{"formula": "C16H28CuN2O2", "sg": "C2/c", "case": "ε_biax = -2.25% in the (100) plane", "xc": "vdW-DF-cx", "calculated band gap [eV]": 0.64}
{"formula": "Zn2Hg2S3Te", "sg": "R3m", "case": "+1% biaxial strain parallel to (11-20), zero out-of-plane strain", "xc": "SOGGA", "energy relative to the unstrained structure [meV atom⁻¹]": 1.817, "average in-plane normal stress (+ tensile, − compressive) [GPa]": 1.337}